Pb₂SnZrO₆ (P4/mmm)
functional: hybrid DFT (HSE06)
computed VBM–CBM gap: 3.62 eV

Pb₃ZrNb₂O₉ (P4mm), +1.6% uniaxial strain along [001]
functional: DFT (r2SCAN)
computed VBM–CBM gap: 0.00 eV

Sn₂CSi (P3m1), +1.2% uniaxial strain along [0001]
functional: DFT (PBEsol)
computed VBM–CBM gap: 0.00 eV

Ba₂HfO₄ (I4/mmm), -3% uniaxial strain along [001]
functional: DFT (PBE)
computed VBM–CBM gap: 3.36 eV